Calculations on a Ga atom (neighbours O at 1.80, 1.85, 1.88 and 1.97 Å; nearest metal Zn at 2.94 Å; 4.08 Å from the defect) at an O vacancy (charge +1; the missing O was bonded to 2 In, 1 Ga and 1 Zn; nearest metals Ga at 1.8 Å, Zn at 2.3 Å, In at 2.4 Å, In at 3.1 Å and Ga at 3.7 Å) in a-InGaZnO₄ at a low density of 5.24 g/cm³ with r2SCAN (remark: a learned potential made the glass; this form is never the stable one in HSE06) yield an integrated s spin density within the atom's PAW sphere of 0.005 electrons, a p-orbital spin population in the atom's PAW sphere of 0.005 electrons and an atomic d spin population ρ_d within the PAW radius of 0.002 electrons.